formula	system	theory	remark	result
gas-phase reaction SiI4 → SiI3 + I	-	rev-vdW-DF2//PBE0-D3(BJ)	-	ΔH_rxn at 298 K 249.7 kJ mol⁻¹
gas-phase protolysis Ir(EtCp)(chd) + N2H4 → Ir(NH2NH)(chd) + EtCpH	EtCpH: 1-ethylcyclopentadiene, chd: 1,3-cyclohexadiene	ωB97M-V//ωB97X-D3(BJ)	this method missed its lab check on transition metals' reaction enthalpies	heat of reaction ΔH at 298 K 163.4 kJ mol⁻¹; Gibbs free energy change for the reaction at 100 °C and 1 bar 152.9 kJ mol⁻¹; Gibbs free energy change for the reaction at 200 °C and 1 bar 149.7 kJ mol⁻¹; Gibbs free energy change for the reaction at 300 °C and 1 bar 146.4 kJ mol⁻¹; Gibbs free energy change for the reaction at 400 °C and 1 bar 143.1 kJ mol⁻¹
homogeneous gas reaction in which CuCl and AlH(CH₃)₂ swap ligands to yield CuH and Al(CH₃)₂Cl	-	CCSD(T)//ωB97X-D3(BJ)	not checked against measurements	heat of reaction ΔH at 298 K -53.8 kJ mol⁻¹
gas-phase reaction MoO2F2 → MoO2F + F	-	RPBE//PBE0-D3(BJ)	-	ΔH_rxn at 298 K 547.6 kJ mol⁻¹